Within GGA-PBEsol, B6Sb [R-3m, no. 166] is found to have a conduction-band effective mass of 0.22 m_e. Within HSE, Ir3RhIn4 [I4/mmm, no. 139] is found to have a mean density of states in a window of roughly ±0.4 eV centred on EF of 0.358 states/eV per atom. Within HSE, AlGeO3(10-10) [P-31m, no. 162] (12.6-Å-thick slab) is found to have a mean nearest-neighbor separation of 1.792 Å, a slab thickness between the outermost nuclei of 11.32 Å and a min. internuclear distance of 1.768 Å. Within HSE, Ti4Nb3(101) [I4/mmm, no. 139] (9.7-Å-thick slab) is found to have a WF of 3.52 eV. Within r²SCAN, Ca2GeP2 [Cmc21, no. 36] is found to have a lattice parameter a of 3.816 Å, a lattice parameter b of 19.00 Å and a lattice parameter c of 6.204 Å. Within GGA-PBEsol, Pt5Ag6(001) [C2/m, no. 12] (13.3-Å-thick slab) is found to have a surface energy per unit area of 1.45 J m⁻². The (010) surface of Mg2Cd2STe3 [Cm] (4.4 Å film) was studied in r²SCAN, where its E_vac − E_VBM equals 6.08 eV. Within GGA-PBEsol, NiCu2Al2(010) [Cm, no. 8] (3.5-Å-thick slab) (remark: doubtful) is found to have a mean density of states in a window of roughly ±0.2 eV centred on EF of 0.347 states/eV per atom.